CdZnSSe in P63mc, +2% biaxial strain in the (10-10) plane, other dimensions held
functional: PET-OMAD-S+D3(BJ) (machine-learned potential)
E(ε) − E(0): 8.089 meV/atom
mean in-plane stress (negative in compression): 2.736 GPa

Ag2GeSSe2 in Cmc21, +2.4% biaxial strain in the (001) plane, other dimensions held
functional: PET-OMAD-S (machine-learned potential)
E(ε) − E(0): 9.214 meV/atom
mean in-plane stress (negative in compression): 2.497 GPa